Relaxed structures from a DFT study of interstitial Ni at the Si core of the Frank partial of vacancy type in SiC (P63mc)

They can include metastable forms and reference structures, such as a clean host or a free molecule. Learned potentials proposed many of the starting structures, and made any amorphous part.

The defect in the dipole's cell (C360NiSi360, charge -2), relaxed in r2SCAN:
721
Lattice="15.9459 -19.0004 0.0069 16.0182 19.0004 0.1043 0 0 12.3107" pbc="T T T"
C 21.251 -8.998 0.05
C 14.197 -6.482 0.044
Si 24.797 -8.043 0.065
C 19.481 -6.546 0.062
Si 15.984 -5.925 0.059
Si 21.237 -5.86 0.067
C 16.03 -4.056 0.087
C 21.252 -3.999 0.08
C 10.708 -3.705 0.06
Si 17.797 -3.433 0.088
Si 12.549 -3.334 0.09
C 17.869 -1.564 0.113
Si 16.133 -0.933 0.13
Si 21.353 -0.897 0.102
C 16.111 0.93 0.15
C 21.24 0.92 0.145
Si 19.527 1.544 0.133
C 8.984 2.862 0.114
C 14.289 3.408 0.143
C 19.488 3.419 0.114
Si 10.73 3.742 0.143
Si 21.256 3.97 0.105
Si 16.032 4.052 0.126
C 10.686 5.6 0.108
Si 7.115 5.743 0.064
C 21.277 5.844 0.091
C 16.009 5.926 0.106
Si 12.457 6.369 0.108
Si 17.774 6.564 0.098
C 7.125 7.649 0.064
C 12.467 8.246 0.092
C 17.769 8.458 0.083
Si 10.658 8.675 0.085
Si 15.994 9.069 0.085
C 10.661 10.552 0.071
C 12.688 -1.509 0.166
Si 10.978 -0.87 0.221
Si 14.383 1.548 0.179
C 11.036 0.918 0.278
Si 9.218 1.021 0.388
Si 6.349 0.23 1.223
C 7.997 -3.317 1.406
Si 4.455 -2.307 1.425
C 4.49 -0.358 1.353
Si 0.785 0.323 1.447
C 16.783 -16.751 1.484
C 18.617 -14.199 1.524
C 13.236 -14.026 1.516
Si 15.03 -13.483 1.523
Si 20.404 -13.518 1.548
C 15.044 -11.562 1.546
C 9.73 -11.086 1.528
Si 13.287 -10.814 1.542
C 7.945 -8.383 1.505
Si 11.514 -8.141 1.541
C 6.164 -5.674 1.479
Si 7.969 -5.224 1.464
C 2.629 -2.904 1.457
C 6.345 2.284 1.479
Si 2.659 2.878 1.477
C 20.401 -11.589 1.573
Si 18.607 -10.994 1.562
C 18.598 -9.094 1.578
C 13.268 -8.921 1.555
C 23.924 -8.751 1.602
Si 16.831 -8.452 1.574
Si 22.118 -8.304 1.593
C 16.845 -6.564 1.595
C 22.118 -6.439 1.604
C 11.52 -6.259 1.555
Si 18.612 -5.932 1.603
Si 13.34 -5.827 1.585
Si 23.866 -5.705 1.604
C 18.646 -4.063 1.623
C 13.397 -3.979 1.625
C 23.845 -3.89 1.606
Si 15.184 -3.414 1.631
Si 20.4 -3.397 1.622
Si 9.816 -3.011 1.602
Si 25.492 -2.959 1.604
C 29.111 -2.934 1.589
C 20.489 -1.544 1.641
Si 24.227 -1.069 1.594
C 30.901 -0.304 1.575
C 25.295 0.469 1.55
Si 27.192 0.533 1.578
C 27.373 2.536 1.601
Si 29.185 3.031 1.601
Si 8.034 3.305 1.627
C 22.096 3.353 1.644
Si 23.882 3.791 1.609
C 8.026 5.214 1.615
C 23.933 5.651 1.614
C 18.64 5.928 1.638
Si 25.752 6.012 1.623
Si 9.775 6.093 1.64
Si 15.126 6.531 1.643
Si 20.419 6.497 1.629
C 9.795 7.975 1.625
Si 7.98 8.372 1.605
C 15.122 8.417 1.627
C 20.417 8.386 1.618
Si 23.992 8.723 1.617
Si 13.328 8.934 1.627
Si 18.657 9.07 1.619
C 13.318 10.831 1.613
C 18.642 10.972 1.607
Si 11.51 11.296 1.607
Si 22.202 11.413 1.604
Si 16.859 11.628 1.607
C 11.496 13.209 1.601
C 16.844 13.55 1.594
Si 13.216 14.088 1.596
Si 18.638 14.171 1.584
Si 14.97 16.757 1.577
C 15.274 -1.552 1.669
Si 13.549 -0.915 1.702
Si 18.734 -0.932 1.651
C 13.559 0.926 1.73
C 18.674 0.928 1.673
Si 22.197 1.484 1.693
Si 16.95 1.56 1.683
C 11.675 3.319 1.693
C 16.89 3.437 1.665
Si 13.408 3.986 1.678
Si 18.644 4.048 1.653
C 13.369 5.837 1.65
C 9.947 -1.179 1.79
Si 11.823 1.504 1.79
C 8.76 -0.071 2.037
C 7.279 -0.562 2.606
Si 7.178 -2.511 2.9
Si 3.561 0.304 2.927
C 14.045 -16.687 3.032
Si 15.869 -16.097 3.03
Si 8.847 -7.848 3.044
C 8.832 -5.947 3.02
Si 5.312 -4.949 3.011
C 5.345 -3.004 2.973
C 1.72 -0.325 2.973
C 3.585 2.237 3.006
Si 5.4 2.907 3.028
C 15.915 -14.168 3.057
Si 17.711 -13.554 3.067
Si 12.381 -13.29 3.059
C 17.718 -11.634 3.094
C 12.386 -11.372 3.076
Si 15.943 -10.964 3.089
Si 21.263 -10.884 3.12
Si 10.636 -10.562 3.067
C 15.937 -9.068 3.107
C 21.252 -8.998 3.127
C 10.602 -8.668 3.074
Si 14.179 -8.359 3.1
Si 19.474 -8.431 3.122
Si 24.798 -8.04 3.143
C 14.197 -6.482 3.122
C 19.482 -6.546 3.139
C 24.8 -6.172 3.143
Si 15.984 -5.925 3.136
Si 21.238 -5.86 3.144
Si 10.661 -5.569 3.093
Si 26.52 -5.259 3.144
C 10.708 -3.705 3.138
Si 22.995 -3.306 3.146
C 26.493 -3.334 3.143
Si 28.16 -2.324 3.133
C 23.157 -1.421 3.143
C 28.08 -0.267 3.12
Si 29.96 0.355 3.119
Si 24.459 1.266 3.074
C 24.71 3.107 3.138
Si 26.542 3.327 3.143
C 5.381 4.87 3.08
Si 7.115 5.744 3.141
C 7.125 7.651 3.14
C 10.662 10.557 3.146
C 21.304 10.845 3.144
C 15.974 10.976 3.148
Si 14.174 11.549 3.147
Si 19.539 11.582 3.142
C 14.147 13.49 3.136
C 19.529 13.504 3.125
Si 15.927 14.186 3.13
C 15.904 16.115 3.116
Si 17.725 16.75 3.099
C 16.03 -4.056 3.165
C 21.254 -4 3.157
Si 17.797 -3.433 3.166
Si 12.549 -3.334 3.168
C 17.87 -1.563 3.19
C 12.688 -1.509 3.244
Si 16.133 -0.933 3.207
Si 21.357 -0.898 3.18
C 16.112 0.93 3.227
C 21.245 0.92 3.224
Si 19.53 1.543 3.211
C 8.984 2.861 3.191
C 14.289 3.408 3.22
C 19.488 3.419 3.192
Si 10.73 3.742 3.221
Si 21.255 3.97 3.181
Si 16.032 4.052 3.203
C 26.605 5.262 3.157
C 10.686 5.6 3.186
C 21.276 5.844 3.168
C 16.009 5.927 3.183
Si 23.075 6.324 3.154
Si 12.456 6.369 3.186
Si 17.773 6.564 3.175
C 12.466 8.246 3.169
C 23.075 8.206 3.154
C 17.768 8.459 3.161
Si 10.658 8.678 3.161
Si 21.321 8.95 3.154
Si 15.992 9.072 3.162
Si 10.978 -0.87 3.298
Si 14.383 1.548 3.256
C 11.036 0.918 3.355
Si 9.218 1.021 3.466
Si 6.349 0.23 4.301
C 4.49 -0.358 4.431
Si 7.969 -5.224 4.541
C 7.997 -3.317 4.483
C 2.629 -2.904 4.533
Si 4.455 -2.307 4.502
Si 0.785 0.323 4.525
C 16.783 -16.751 4.563
C 18.617 -14.199 4.602
C 13.236 -14.026 4.594
Si 15.03 -13.483 4.601
Si 20.404 -13.518 4.626
C 15.044 -11.562 4.624
C 9.73 -11.086 4.602
Si 18.607 -10.994 4.639
Si 13.287 -10.814 4.618
C 13.268 -8.921 4.632
C 7.945 -8.383 4.583
Si 11.514 -8.141 4.618
C 11.52 -6.259 4.632
C 6.164 -5.674 4.557
C 25.293 0.47 4.628
C 6.345 2.284 4.557
Si 2.659 2.877 4.555
C 20.401 -11.589 4.651
C 18.598 -9.094 4.655
C 23.924 -8.751 4.679
Si 16.831 -8.452 4.651
Si 22.118 -8.304 4.671
C 16.845 -6.564 4.672
C 22.118 -6.439 4.681
Si 18.612 -5.932 4.68
Si 13.34 -5.827 4.663
Si 23.867 -5.705 4.682
C 18.647 -4.062 4.7
C 13.397 -3.979 4.703
C 23.845 -3.89 4.685
Si 15.184 -3.414 4.709
Si 20.4 -3.397 4.699
Si 9.816 -3.011 4.68
Si 25.492 -2.959 4.684
C 29.11 -2.934 4.678
C 15.274 -1.552 4.746
C 20.489 -1.543 4.718
Si 24.227 -1.068 4.674
Si 18.734 -0.932 4.729
C 30.901 -0.304 4.654
Si 27.19 0.532 4.657
C 18.675 0.928 4.75
C 27.372 2.535 4.678
Si 29.184 3.031 4.68
Si 8.034 3.305 4.705
C 16.89 3.437 4.743
C 22.095 3.355 4.72
Si 23.881 3.792 4.682
Si 18.644 4.048 4.73
C 8.026 5.214 4.692
C 23.933 5.652 4.688
C 13.369 5.837 4.727
C 18.64 5.928 4.715
Si 25.752 6.012 4.694
Si 9.775 6.093 4.717
Si 15.126 6.531 4.72
Si 20.419 6.497 4.706
C 9.795 7.975 4.701
Si 7.98 8.372 4.681
C 15.122 8.417 4.704
C 20.417 8.387 4.695
Si 23.992 8.723 4.693
Si 13.328 8.934 4.703
Si 18.657 9.07 4.696
C 13.318 10.831 4.686
C 18.642 10.972 4.684
Si 11.51 11.296 4.682
Si 22.202 11.413 4.681
Si 16.859 11.628 4.683
C 11.496 13.209 4.675
C 16.843 13.55 4.669
Si 13.216 14.088 4.674
Si 18.638 14.171 4.66
Si 14.97 16.757 4.657
Si 13.549 -0.915 4.779
C 13.559 0.926 4.807
Si 22.194 1.486 4.777
Si 16.951 1.56 4.76
C 11.675 3.319 4.77
Si 13.408 3.986 4.756
C 9.947 -1.179 4.868
Si 11.823 1.504 4.867
C 8.76 -0.071 5.114
C 7.279 -0.562 5.684
Si 7.178 -2.511 5.978
Si 3.56 0.304 6.005
C 14.044 -16.683 6.111
Si 15.869 -16.096 6.109
C 15.916 -14.166 6.135
Si 17.711 -13.554 6.145
Si 12.381 -13.284 6.136
Si 10.636 -10.563 6.144
Si 8.846 -7.848 6.121
C 8.832 -5.947 6.098
Si 5.312 -4.949 6.089
C 5.345 -3.004 6.05
C 1.719 -0.326 6.051
Si 24.445 1.276 6.139
C 3.584 2.237 6.084
Si 5.399 2.906 6.106
C 17.718 -11.633 6.172
C 12.387 -11.368 6.154
Si 15.943 -10.963 6.167
Si 21.263 -10.885 6.197
C 15.937 -9.068 6.184
C 21.252 -8.998 6.204
C 10.601 -8.669 6.151
Si 14.179 -8.359 6.177
Si 19.474 -8.431 6.199
Si 24.797 -8.043 6.221
C 14.197 -6.482 6.199
C 19.481 -6.546 6.217
C 24.8 -6.174 6.221
Si 15.984 -5.925 6.214
Si 21.237 -5.86 6.221
Si 10.661 -5.569 6.171
Si 26.522 -5.27 6.222
C 16.03 -4.056 6.242
C 21.253 -3.999 6.234
C 10.708 -3.705 6.215
Si 17.797 -3.433 6.243
Si 12.549 -3.334 6.246
Si 22.993 -3.305 6.224
C 26.496 -3.344 6.219
Si 28.156 -2.325 6.227
C 23.157 -1.418 6.223
C 28.082 -0.253 6.203
Si 29.958 0.357 6.199
C 24.707 3.114 6.211
Si 26.536 3.354 6.211
C 5.381 4.87 6.157
C 26.603 5.277 6.228
Si 7.115 5.743 6.218
C 21.276 5.845 6.246
Si 23.076 6.324 6.23
C 7.125 7.649 6.217
C 12.467 8.246 6.246
C 23.076 8.206 6.231
C 17.769 8.458 6.238
Si 10.658 8.675 6.238
Si 21.322 8.95 6.232
Si 15.994 9.069 6.24
C 10.661 10.552 6.22
C 21.304 10.845 6.222
C 15.977 10.971 6.225
Si 14.178 11.537 6.219
Si 19.539 11.582 6.22
C 14.156 13.469 6.203
C 19.528 13.504 6.203
Si 15.93 14.181 6.205
C 15.908 16.112 6.192
Si 17.726 16.749 6.175
C 17.869 -1.564 6.266
C 12.688 -1.509 6.321
Si 16.133 -0.933 6.284
Si 21.354 -0.897 6.259
C 16.111 0.93 6.303
C 21.241 0.921 6.304
Si 14.383 1.548 6.334
Si 19.527 1.544 6.29
C 8.984 2.862 6.269
C 14.289 3.408 6.297
C 19.487 3.42 6.269
Si 10.73 3.742 6.298
Si 21.255 3.971 6.259
Si 16.032 4.052 6.281
C 10.686 5.6 6.263
C 16.009 5.926 6.261
Si 12.457 6.369 6.263
Si 17.774 6.564 6.252
Si 10.978 -0.87 6.376
C 11.036 0.918 6.433
Si 9.218 1.021 6.544
Si 6.349 0.229 7.379
C 4.49 -0.358 7.508
C 16.782 -16.751 7.641
C 6.164 -5.675 7.635
Si 7.969 -5.224 7.619
C 7.997 -3.317 7.561
C 2.628 -2.905 7.611
Si 4.454 -2.307 7.58
Si 0.78 0.321 7.604
C 6.345 2.284 7.635
Si 2.659 2.877 7.633
C 18.618 -14.199 7.68
C 13.239 -14.015 7.671
Si 15.033 -13.478 7.678
Si 20.404 -13.519 7.703
C 15.046 -11.558 7.701
C 20.401 -11.589 7.728
C 9.73 -11.085 7.681
Si 18.608 -10.993 7.717
Si 13.287 -10.812 7.696
C 18.599 -9.094 7.733
C 13.268 -8.92 7.71
Si 16.831 -8.451 7.729
C 7.944 -8.383 7.66
Si 22.118 -8.305 7.748
Si 11.514 -8.141 7.696
C 16.845 -6.564 7.75
C 11.52 -6.259 7.71
Si 13.34 -5.827 7.74
C 29.144 -2.997 7.729
C 30.893 -0.309 7.734
C 25.278 0.493 7.711
Si 27.195 0.62 7.715
C 27.362 2.59 7.736
C 11.498 13.186 7.749
C 16.843 13.548 7.747
Si 13.229 14.045 7.738
Si 18.638 14.17 7.738
Si 14.978 16.747 7.734
C 23.922 -8.758 7.755
C 22.117 -6.439 7.758
Si 18.612 -5.932 7.758
Si 23.864 -5.706 7.759
C 18.646 -4.063 7.778
C 13.397 -3.979 7.78
C 23.842 -3.886 7.762
Si 15.184 -3.414 7.786
Si 20.399 -3.398 7.777
Si 9.815 -3.011 7.758
Si 25.502 -2.974 7.754
C 15.274 -1.552 7.824
C 20.485 -1.544 7.794
Si 24.22 -1.059 7.759
Si 18.731 -0.931 7.806
C 18.671 0.928 7.827
Si 16.948 1.56 7.838
Si 29.185 3.046 7.757
Si 8.034 3.305 7.783
C 11.674 3.319 7.848
C 16.89 3.438 7.82
C 22.094 3.355 7.798
Si 23.881 3.795 7.76
Si 13.408 3.986 7.833
Si 18.644 4.048 7.808
C 8.026 5.214 7.769
C 23.933 5.653 7.766
C 13.37 5.836 7.805
C 18.64 5.928 7.792
Si 25.752 6.013 7.773
Si 9.775 6.092 7.795
Si 15.127 6.529 7.798
Si 20.42 6.497 7.784
C 9.795 7.974 7.779
Si 7.98 8.368 7.758
C 15.124 8.414 7.782
C 20.418 8.386 7.773
Si 23.992 8.723 7.771
Si 13.331 8.93 7.781
Si 18.658 9.069 7.774
C 13.322 10.826 7.764
C 18.643 10.971 7.761
Si 11.512 11.281 7.756
Si 22.202 11.413 7.759
Si 16.859 11.625 7.761
C 9.947 -1.179 7.945
Si 13.549 -0.915 7.857
C 13.559 0.926 7.885
Si 11.823 1.504 7.945
Si 22.186 1.487 7.858
C 8.76 -0.071 8.192
C 7.279 -0.562 8.762
C 5.344 -3.004 9.128
Si 7.178 -2.511 9.055
C 1.718 -0.327 9.128
Si 3.56 0.304 9.082
C 14.051 -16.665 9.187
Si 15.869 -16.087 9.186
C 15.919 -14.16 9.213
Si 17.713 -13.551 9.223
Si 12.382 -13.282 9.214
C 17.72 -11.631 9.25
C 12.388 -11.367 9.232
Si 15.944 -10.962 9.245
Si 10.636 -10.562 9.223
C 10.601 -8.668 9.229
Si 8.846 -7.848 9.199
C 8.832 -5.947 9.176
Si 10.661 -5.569 9.248
Si 5.311 -4.95 9.167
Si 24.431 1.289 9.23
C 3.584 2.237 9.162
Si 5.399 2.906 9.183
C 5.381 4.87 9.235
Si 21.264 -10.885 9.276
C 15.937 -9.067 9.262
C 21.252 -8.998 9.282
Si 14.179 -8.359 9.255
Si 19.474 -8.431 9.277
Si 24.791 -8.057 9.298
C 14.197 -6.482 9.277
C 19.481 -6.546 9.295
C 24.786 -6.198 9.298
Si 15.984 -5.925 9.292
Si 21.237 -5.86 9.299
Si 26.502 -5.334 9.3
C 16.03 -4.056 9.32
C 21.252 -4 9.312
C 10.708 -3.705 9.293
C 26.464 -3.471 9.299
Si 17.797 -3.433 9.321
Si 12.549 -3.334 9.323
Si 22.991 -3.303 9.301
Si 28.198 -2.59 9.29
C 17.869 -1.564 9.345
C 23.143 -1.417 9.298
Ni 26.573 -1.276 9.311
Si 21.346 -0.896 9.335
C 28.077 0.015 9.275
Si 29.942 0.377 9.274
C 8.984 2.862 9.347
C 24.706 3.122 9.293
C 19.486 3.42 9.347
Si 26.536 3.354 9.298
Si 21.255 3.971 9.337
C 26.604 5.277 9.312
C 10.686 5.599 9.341
Si 7.115 5.743 9.296
C 21.277 5.844 9.324
C 16.009 5.925 9.339
Si 23.076 6.324 9.31
Si 12.457 6.368 9.341
Si 17.774 6.563 9.33
C 7.125 7.649 9.296
C 12.468 8.245 9.324
C 23.076 8.206 9.31
C 17.77 8.457 9.316
Si 10.659 8.673 9.317
Si 21.322 8.95 9.31
Si 15.995 9.068 9.318
C 10.661 10.551 9.301
C 21.304 10.845 9.3
C 15.978 10.97 9.303
Si 14.178 11.534 9.302
Si 19.539 11.581 9.298
C 14.153 13.469 9.291
C 19.528 13.504 9.281
Si 15.93 14.178 9.285
C 15.91 16.108 9.272
Si 17.727 16.748 9.254
C 12.688 -1.509 9.399
Si 16.132 -0.933 9.362
C 16.111 0.93 9.382
C 21.231 0.921 9.38
Si 14.382 1.548 9.412
Si 19.521 1.545 9.367
C 14.288 3.408 9.375
Si 10.73 3.742 9.376
Si 16.032 4.052 9.359
Si 10.978 -0.87 9.454
C 11.037 0.918 9.51
Si 9.218 1.021 9.621
Si 6.349 0.229 10.456
C 7.997 -3.317 10.639
C 4.49 -0.358 10.586
C 16.782 -16.751 10.717
C 7.944 -8.383 10.738
C 6.164 -5.675 10.712
Si 7.969 -5.224 10.697
C 2.628 -2.905 10.689
Si 4.454 -2.307 10.658
Si 0.78 0.321 10.679
C 6.345 2.284 10.712
Si 2.659 2.877 10.71
C 18.618 -14.199 10.757
C 13.239 -14.015 10.75
Si 15.033 -13.477 10.756
Si 20.404 -13.519 10.781
C 15.046 -11.558 10.779
C 20.401 -11.589 10.806
C 9.73 -11.085 10.76
Si 18.608 -10.993 10.795
Si 13.287 -10.812 10.774
C 18.599 -9.094 10.811
C 13.268 -8.92 10.788
C 23.921 -8.758 10.837
Si 16.831 -8.451 10.807
Si 22.117 -8.305 10.827
Si 11.514 -8.141 10.774
C 16.845 -6.564 10.828
C 22.116 -6.439 10.837
C 11.52 -6.259 10.788
Si 18.612 -5.932 10.836
Si 13.34 -5.827 10.818
Si 23.864 -5.707 10.838
C 23.841 -3.888 10.84
Si 9.815 -3.011 10.835
Si 25.499 -2.975 10.846
C 29.145 -2.999 10.849
Si 24.217 -1.062 10.819
C 30.893 -0.309 10.806
C 25.281 0.486 10.772
Si 27.201 0.622 10.833
Si 29.186 3.047 10.835
Si 23.882 3.794 10.842
C 8.026 5.214 10.848
C 23.933 5.653 10.847
Si 7.98 8.368 10.839
Si 23.992 8.723 10.85
C 13.322 10.826 10.846
C 18.643 10.971 10.84
Si 11.512 11.281 10.844
Si 22.202 11.413 10.837
Si 16.859 11.625 10.84
C 11.499 13.186 10.838
C 16.843 13.548 10.827
Si 13.229 14.045 10.843
Si 18.638 14.17 10.817
Si 14.978 16.747 10.811
C 18.646 -4.063 10.856
C 13.397 -3.979 10.858
Si 15.184 -3.414 10.864
Si 20.399 -3.398 10.855
C 15.274 -1.552 10.902
C 20.485 -1.544 10.874
Si 13.549 -0.915 10.935
Si 18.731 -0.932 10.885
C 18.67 0.928 10.906
Si 22.188 1.484 10.925
Si 16.948 1.56 10.917
C 27.362 2.59 10.853
Si 8.034 3.305 10.86
C 11.674 3.319 10.926
C 16.89 3.437 10.899
C 22.096 3.354 10.876
Si 13.408 3.986 10.911
Si 18.644 4.048 10.886
C 13.37 5.836 10.883
C 18.64 5.928 10.871
Si 25.752 6.013 10.855
Si 9.775 6.092 10.873
Si 15.127 6.529 10.876
Si 20.42 6.497 10.862
C 9.795 7.974 10.858
C 15.124 8.414 10.86
C 20.418 8.386 10.851
Si 13.331 8.93 10.86
Si 18.658 9.069 10.852
C 9.947 -1.179 11.023
C 13.559 0.926 10.963
Si 11.823 1.504 11.023
C 8.76 -0.071 11.27
C 7.279 -0.562 11.839
Si 7.178 -2.511 12.133
Si 5.312 -4.949 12.244
C 5.345 -3.004 12.206
C 1.719 -0.326 12.205
Si 3.56 0.304 12.16
C 3.584 2.237 12.239
C 14.045 -16.683 12.263
Si 15.869 -16.095 12.262
C 15.916 -14.166 12.29
Si 17.711 -13.554 12.3
Si 12.381 -13.284 12.293
C 17.719 -11.633 12.327
C 12.387 -11.369 12.31
Si 15.943 -10.963 12.323
Si 10.636 -10.563 12.301
C 15.937 -9.068 12.34
C 10.601 -8.669 12.307
Si 14.179 -8.359 12.333
Si 8.847 -7.848 12.277
C 8.832 -5.947 12.253
Si 10.661 -5.569 12.326
Si 28.156 -2.325 12.35
C 28.086 -0.251 12.348
Si 29.96 0.358 12.35
Si 24.446 1.272 12.322
Si 5.399 2.906 12.261
C 5.381 4.87 12.313
Si 17.727 16.749 12.333
Si 21.263 -10.885 12.354
Si 19.474 -8.431 12.355
C 24.799 -6.174 12.376
Si 26.522 -5.27 12.378
Si 22.992 -3.306 12.38
C 26.496 -3.344 12.377
C 23.156 -1.419 12.375
C 24.708 3.111 12.375
Si 26.537 3.353 12.386
C 26.603 5.276 12.397
Si 23.076 6.324 12.389
C 23.076 8.206 12.388
Si 21.322 8.95 12.388
C 21.304 10.845 12.378
C 15.977 10.971 12.382
Si 14.178 11.537 12.386
Si 19.539 11.582 12.376
C 14.156 13.469 12.38
C 19.528 13.504 12.359
Si 15.93 14.181 12.365
C 15.908 16.112 12.351
